Calculated properties

* BeSiY (I4₁md, No. 109): DFT-r2SCAN compression modulus 99 GPa
* BiHgNaSr (P4/nmm, No. 129): r2SCAN+rVV10 compression modulus 28 GPa
* As₇Ge₈HfSeTa₇ (Pm, No. 6): DFT-r2SCAN compression modulus 151 GPa
* As₂SiTe₄ (R-3m, No. 166): r2SCAN+D4 compression modulus 37 GPa
* Cu₂GdMnNi₂ (Cmmm, No. 65): DFT-r2SCAN compression modulus 125 GPa
* KCuHgSiTe4 (P31): DFT-r2SCAN compression modulus 30 GPa
* Os2TiAl (Fm-3m): DFT-PBEsol compression modulus 262 GPa
* O₄PbPt₂ (P-1, No. 2): r2SCAN+rVV10 compression modulus 117 GPa
* MgCoCr4O8 (F-43m): r2SCAN+U compression modulus 192 GPa
* CaZnSb2 (I4/mmm): DFT-r2SCAN compression modulus 45 GPa
* Cl₄CuPd (Pbam, No. 55): r2SCAN+rVV10 compression modulus 22 GPa
* Gd3O3N (P-31m): DFT-r2SCAN compression modulus 119 GPa
* CsK3O (P-3m1): DFT-r2SCAN compression modulus 5 GPa
* B₂N₃Ti₄ (P-3m1, No. 164): DFT-r2SCAN compression modulus 282 GPa
* Ga₂NiY (Cmcm, No. 63): DFT (LDA) compression modulus 112 GPa
* Fe₂Si₂Th (I4/mmm, No. 139): DFT-PBEsol compression modulus 168 GPa